Q: What does vdW-DF-cx give for TiMo2SiC4 [P3m1, trigonal]?
A: The average DOS within approximately ±0.4 eV of the Fermi level is 0.497 states/eV per atom.

Task: estimate the PBE+D3(BJ) result for the (10-10) facet of MgZnO2 [R-3m, rhombohedral] (5.3-Å-thick slab) (remark: doubtful: it includes the strain energy of another functional's geometry).
Answer: surface formation energy 2.0 J/m^2

Task: estimate the r2SCAN+rVV10 result for the Cl_S defect in Cd2SSe [P4/nmm, tetragonal] (1 out of 8).
Answer: average DOS within approximately ±0.4 eV of the Fermi level 0.061 states/eV per atom

Task: estimate the GGA-PBEsol result for ScInNb2O8 [P2, monoclinic].
Answer: lattice constant a 4.827 Å, lattice parameter b 5.720 Å and c lattice constant 5.095 Å

Q: What does GGA-PBE give for the (110) surface of ZnO [F-43m] (9.8 Å film)?
A: The surface formation energy is 0.9 J/m^2.

Q: What does GW (G₀W₀@PBE) give for YScGa2N4 [P2/m, monoclinic]?
A: The calculated E_gap is 2.3 eV.

Task: estimate the DFT-LDA result for KLaTi2O6 [I-42m] (remark: doubtful: it includes the strain energy of another functional's geometry).
Answer: formation energy -3.4 eV/atom

Task: estimate the GGA-PBE result for Al substituting for Sn (site 2 of 2) in Sn2GeSiO8 [Pm] (12.5% Al) (remark: doubtful).
Answer: total magnetic moment per cell 0.306 μ_B and maximum spin magnetic moment on a single atom 0.030 μ_B